DFT results

monoclinic Mg5 O7 Zn2 in C2/m, No. 12 by TPSS -> electron band mass 0.29 m_e
Sn in Ia-3 by DFT (LDA) -> calculated density 6.523 g/cm^3, average nearest-neighbor distance 2.814 Å, a-axis lattice constant 7.849 Å, mean Sn-site bond distance (CN = 4) 2.815 Å [lab value: Sn (β, I41/amd): density 7298.4 kg/m³ (288 K)]
Ruddlesden–Popper Sr2FeO3F, no spin by WC (remark: doubtful: it includes the strain energy of another functional's geometry) -> ΔE relative to the FM-initialized calculation 535.5 meV per Fe atom
Ga2InP3 in P3m1, -2.25% biaxial strain in the (0001) plane by DFT-PBEsol -> V/N 21.1 Å^3/atom
monoclinic Ca1 Cr2 La1 O6 in Pc, No. 7 by DFT (r2SCAN) -> largest local spin magnetic moment μ_spin 2.690 Bohr magnetons
cubic Co1 La2 O6 Ti1 in Fm-3m, No. 225, at 4 GPa by DFT-PBEsol -> total magnetic moment per atom 0.10 μB/atom
tetragonal chromium mononitride (CrN) in I4/mmm, No. 139, -2.4% biaxial strain in the (001) plane by DFT (LDA) -> a-axis lattice constant 2.776 Å, length of lattice vector c 4.043 Å, calculated density 7.038 g/cm^3, average nearest-neighbor distance 1.963 Å, shortest N–neighbor distance in the first coordination shell 1.963 Å, d_max from N to its first coordination shell 2.022 Å [lab value: unstrained CrN (cubic, Fm-3m): density 6.14 g/cm³ (theoretical density)]
rhombohedral ordered Mg0.2Zn0.8S in R3m, No. 160, -2.4% uniaxial strain along [11-20] by DFT-PBEsol -> V/N 19.7 Å^3/atom
hafnium dioxide (HfO2), freestanding sheet, -1.2% biaxial strain in its plane by DFT-PBEsol -> ionization energy 8.09 eV
orthorhombic Hf1 O9 Pb3 Ti2 in Cmmm, No. 65 by PBE+U (remark: doubtful) -> mh* (harmonic average over directions) 0.456 m_e
orthorhombic Ga2 In2 P3 Sb1 in Amm2, No. 38, +4.5% shear strain between [001] and [010] by DFT-PBEsol -> average nearest-neighbor distance 2.456 Å, shortest P–neighbor distance in the first coordination shell 2.372 Å, d_max from P to its first coordination shell 2.624 Å
rhombohedral N7 Nb6 Ta1 in R-3, No. 148, at 9 GPa by DFT-PBEsol -> V/N 10.3 Å^3/atom